DFT results

r²SCAN+rVV10 predicts that the Mo/o-Hf0.5Zr0.5O2/Mo stack in short circuit ((001)-oriented Pca2_1 film, (110)-oriented metal) (8 cation planes thick, ordered alloy, bcc Mo strained to fit the film, abrupt single-domain model, polarization counted from cubic fluorite, with V in place of all the outermost cations and 1/2 O added for each outermost cation at its top interface, polarized toward the top interface) (remark: not checked against measurements; sensitive to spin) has a shift of the top interface's electron barrier from the stoichiometric interface's of 0.82 eV.
PBEsol on r²SCAN+rVV10 geometries gives a shorted capacitor of polar (Pca21) Hf0.5Zr0.5O2 (001) between Ti-ended TiN(111) electrodes (8 cation planes thick, ordered alloy, rock-salt TiN strained to fit the film, abrupt single-domain model, polarization counted from cubic fluorite, with Sc in place of all the outermost cations and 1/2 O removed for each outermost cation at its top interface, polarized toward the top interface) (remark: not checked against measurements; a band edge may be pinned at the Fermi level; electrons in the film probably pin an interface's barrier; the film became distorted at an interface; the reference film became distorted at an interface) a shift of the top interface's electron barrier from the stoichiometric interface's of 0.00 eV.